Calculated properties

| crystal | symmetry | system | method | remark | result |
|---|---|---|---|---|---|
| Nb3S4 | P63/m | substitutional Zr on the Nb site, substituted fraction x = 1/12 | DFT-PBEsol | - | DOS near EF (about ±0.4 eV) 0.385 states/eV per atom |
| Tl3ClBr2 | Immm | (100) facet, slab thickness = 11.5 Å | PET-OMAD-S (machine-learned potential) | - | specific surface energy 0.19 J/m² |
| ZnCd2Se3 | P3m1 | substitutional In on the Cd site (site 2 of 2), substituted fraction x = 1/8 | DFT-PBEsol | - | ΔE_sub 0.78 eV |
| AgPd4Ca2Sb3 | P-4m2 | neutral Ag on the Pd site (site 3 of 3), supercell of 30 atoms | TM | - | DOS near EF (about ±0.4 eV) 0.429 states/eV per atom |
| LiPoO2Br | P21/m | (001) facet, slab thickness = 14.3 Å | DFT-PBEsol | - | specific surface energy 0.79 J/m² |
| BiSc3S6 | P21/m | - | DFT-PBEsol | - | electron band mass 1.06 m_e |
| VNb2TaC2 | P3m1 | - | mBEEF | doubtful: it includes the strain energy of another functional's geometry | enthalpy of formation -0.51 eV atom⁻¹ |
| Hf2Ir | I4/mmm | - | DFT-PBEsol | - | enthalpy of formation -0.67 eV atom⁻¹ |
| GaZnTi6 | P4/mmm | neutral Zn on the Ti site (next to 4 Ga and 8 Ti), supercell of 32 atoms | MS1 | - | DOS near EF (about ±0.4 eV) 1.076 states/eV per atom |
| Ga2Al2InBP6 | Cm | - | MACE-MPA-0 (machine-learned potential) | - | incompressibility 83 GPa |
| Ti4ZrHfN6 | P3m1 | neutral Hf on the Ti site (site 1 of 4), 48-atom host supercell, chemical potentials taken from the elemental phases | SOGGA | doubtful: it includes the strain energy of another functional's geometry | formation energy E_f -0.28 eV |
| CaYSn2 | P4/mmm | Ge substituting for Sn, 1 in 16 | WC | doubtful: it includes the strain energy of another functional's geometry | ΔE_sub 0.22 eV |